Computed values

* AgSeS (R3m, no. 160): r2SCAN average net Bader charge per Ag atom 0.47 e, average net Bader charge per Se atom -0.05 e, average net Bader charge per S atom -0.42 e